1. CrCaBr₆ in R-3, no. 148: GGA-PBEsol density of states within about 0.2 eV of the Fermi energy 0.542 states/eV per atom, spin polarisation near the Fermi level 91.63 %, VRH shear modulus G 11.55 GPa, Young's modulus (Voigt–Reuss–Hill average) 30.20 GPa, C11 41.42 GPa, C12 15.73 GPa
2. IrRuO₄ in Cmmm, no. 65, under uniaxial strain of +2% in the [010] direction: rSCAN density of states within about 0.2 eV of the Fermi energy 0.458 states/eV per atom, E_strained − E_unstrained 5.331 meV per atom, applied uniaxial stress (σ > 0 for tension) 8.432 GPa
3. AlInScAg in Pmmm, no. 47, under uniaxial strain of -0.75% in the [010] direction: rSCAN density of states within about 0.2 eV of the Fermi energy 0.495 states/eV per atom, average Fermi velocity 6.504 10⁵ m/s
4. Al₂Pt₅U in I4/mmm, no. 139: PBEsol+SOC density of states within about 0.2 eV of the Fermi energy 1.045 states/eV per atom, max. atomic spin moment m_s 1.485 μB, magnitude of the largest atomic orbital magnetic moment 2.071 μB
5. Al₂Cu₂IrMo in Fmm2, no. 42: HSE density of states within about 0.2 eV of the Fermi energy 0.445 states/eV per atom
6. SnMnS₃ in P2₁/m, no. 11, ferromagnetically ordered: optB88-vdW density of states within about 0.2 eV of the Fermi energy 0.345 states/eV per atom, spin polarisation near the Fermi level -17.29 %, max. atomic spin moment m_s 3.877 μB
7. BiNi₃ in I4/mmm, no. 139: HSE (remark: doubtful: it relaxed to a cell whose proportions differ from the given one's by over 8%) density of states within about 0.2 eV of the Fermi energy 0.507 states/eV per atom, average Fermi velocity 6.691 10⁵ m/s, C11 206.0 GPa, C12 105.0 GPa, C13 163.9 GPa, C33 162.3 GPa
8. Ge₄SSeTe₂ in Fmm2, no. 42: GGA-PBEsol density of states within about 0.2 eV of the Fermi energy 0.028 states/eV per atom
9. Zr5Sn2C3 in R-3m, on the lattice of Zr5Zn2C3: GGA-PBEsol density of states within about 0.2 eV of the Fermi energy 0.272 states/eV per atom
10. Pt₃Ta in I4/mmm, no. 139: HSEsol density of states within about 0.2 eV of the Fermi energy 0.227 states/eV per atom
11. Ta₂Zr₂C₃ in C2/m, no. 12, sheared by +1.5% between the [001] and [010] axes: r²SCAN density of states within about 0.2 eV of the Fermi energy 0.281 states/eV per atom, E_strained − E_unstrained 1.598 meV per atom, shear stress τ 2.487 GPa
12. WZr₂Te₆ in C2/m, no. 12: rev-vdW-DF2 density of states within about 0.2 eV of the Fermi energy 0.718 states/eV per atom
13. Al₅N₃Sb₂ in I4/mmm, no. 139: GGA-PBEsol (remark: doubtful) density of states within about 0.2 eV of the Fermi energy 0.383 states/eV per atom
14. PdNb in P4/mmm, no. 123: GGA-PBEsol (remark: doubtful: the cell isn't fully relaxed) density of states within about 0.2 eV of the Fermi energy 0.992 states/eV per atom, average Fermi velocity 3.965 10⁵ m/s
15. AlGa₃BSb₅ in R3m, no. 160, +3% (0001) biaxial strain: GGA-PBEsol density of states within about 0.2 eV of the Fermi energy 0.061 states/eV per atom, E_strained − E_unstrained 17.16 meV per atom, avg. in-plane stress (+ = tension) 3.288 GPa
16. Zn₄Pt₅Co in P4/mmm, no. 123, +1% (001) biaxial strain: HSE density of states within about 0.2 eV of the Fermi energy 0.200 states/eV per atom, spin polarisation near the Fermi level -5.39 %, max. atomic spin moment m_s 2.463 μB
17. ZnSc₂CSn in P4/mmm, no. 123: HSE density of states within about 0.2 eV of the Fermi energy 0.100 states/eV per atom
18. Cd₂SeTe in P4/nmm, no. 129: r²SCAN density of states within about 0.2 eV of the Fermi energy 0.218 states/eV per atom
19. W₇Ti₂ in P-3m1, no. 164: SCAN density of states within about 0.2 eV of the Fermi energy 0.716 states/eV per atom
20. Eu₄Sb₂O in I4/mmm, no. 139: GGA-PBEsol (remark: doubtful: the average over energy may be far from the value at the Fermi level itself, and can even change the other way) density of states within about 0.2 eV of the Fermi energy 1.235 states/eV per atom
21. A15 trimolybdenum silicide in Pm-3n, no. 223, +3% (001) biaxial strain: r²SCAN density of states within about 0.2 eV of the Fermi energy 0.494 states/eV per atom, E_strained − E_unstrained 41.44 meV per atom, avg. in-plane stress (+ = tension) 14.62 GPa
22. hcp elemental ruthenium, under uniaxial strain of +1.5% in the [11-20] direction: LAK density of states within about 0.2 eV of the Fermi energy 0.836 states/eV per atom, average Fermi velocity 6.329 10⁵ m/s, E_strained − E_unstrained 4.433 meV per atom, applied uniaxial stress (σ > 0 for tension) 6.394 GPa
23. GaMnPdBa in R3m, no. 160: LDA density of states within about 0.2 eV of the Fermi energy 0.862 states/eV per atom, average Fermi velocity 2.271 10⁵ m/s, spin polarisation near the Fermi level -39.21 %, max. atomic spin moment m_s 3.353 μB
24. infinite-layer NiYO₂: HSE density of states within about 0.2 eV of the Fermi energy 0.084 states/eV per atom, spin polarisation near the Fermi level 60.82 %
25. V₅Si in Cmmm, no. 65, +1% (001) biaxial strain: GGA-PBEsol density of states within about 0.2 eV of the Fermi energy 0.953 states/eV per atom, E_strained − E_unstrained 2.022 meV per atom, avg. in-plane stress (+ = tension) 2.816 GPa
26. La2NP in P4/nmm, at 2 GPa: vdW-DF density of states within about 0.2 eV of the Fermi energy 0.126 states/eV per atom
27. Ga₄AgCuPt₂ in Pm, no. 6, keeping the Pt₂AgAuGa₄ lattice: HSE density of states within about 0.2 eV of the Fermi energy 0.220 states/eV per atom
28. Al₅InAg in P4/mmm, no. 123, keeping the AgInGa₅ lattice: r²SCAN+SOC density of states within about 0.2 eV of the Fermi energy 0.349 states/eV per atom
29. Ni₃Pu in Pm-3m, no. 221: r²SCAN-L (remark: doubtful) density of states within about 0.2 eV of the Fermi energy 1.648 states/eV per atom, spin polarisation near the Fermi level 92.92 %, max. atomic spin moment m_s 4.353 μB
30. B19 PtV, under uniaxial strain of +3.6% in the [100] direction: TM (remark: doubtful: the average over energy may be far from the value at the Fermi level itself, and can even change the other way) density of states within about 0.2 eV of the Fermi energy 1.029 states/eV per atom
31. IrPtNi2Al4 in I4mm, +3% uniaxial strain along [110]: HSE12s+SOC density of states within about 0.2 eV of the Fermi energy 0.283 states/eV per atom
32. YMnPdGe2 in I-4m2: GAM density of states within about 0.2 eV of the Fermi energy 0.491 states/eV per atom, spin polarisation near the Fermi level -31.43 %, max. atomic spin moment m_s 3.859 μB